PBEsol on r2SCAN+rVV10 geometries predicts that a ferroelectric Pca2_1 Hf0.5Zr0.5O2(001) film sandwiched between Ti-terminated TiN(111) electrodes under short-circuit conditions (8 cation planes thick, ordered alloy, rock-salt TiN strained to fit the film, abrupt single-domain model, polarization counted from cubic fluorite, with Zr in place of all the outermost cations at its top interface, polarized toward the top interface) (remark: not checked against measurements; electrons in the film probably pin an interface's barrier; the reference film became distorted at an interface) has a shift of the top interface's electron barrier from the stoichiometric interface's of 0.01 eV.

TASK on r2SCAN+rVV10 geometries predicts that a shorted capacitor of polar (Pca21) Hf0.5Zr0.5O2 (001) between W(110) electrodes (8 cation planes thick, ordered alloy, bcc W strained to fit the film, abrupt single-domain model, polarization counted from cubic fluorite, with 1/2 O added and 1/2 H added for each outermost cation at its top interface, polarized toward the top interface) (remark: not checked against measurements) has a shift of the top interface's electron barrier from the stoichiometric interface's of -0.39 eV.

PBEsol on r2SCAN+rVV10 geometries gives the short-circuited Mo(110)/Pca2_1-Hf0.5Zr0.5O2(001)/Mo(110) heterostructure (8 cation planes thick, ordered alloy, bcc Mo strained to fit the film, single domain, polarization counted from cubic fluorite, with Sn in place of all the outermost cations at its top interface, polarized away from the top interface) (remark: not checked against measurements; an interface reacted) a shift of the top interface's electron barrier from the stoichiometric interface's of 0.79 eV.